[HSE] normal spinel Al2MgO4, K replacing Mg (KMg): closest potassium–oxygen distance, charge state 0 = 2.13 Å, potassium displacement from the lattice site in the 0 charge state = 0.16 Å, closest potassium–oxygen distance, charge state -1 = 2.19 Å, potassium displacement from the lattice site in the -1 charge state = 0.02 Å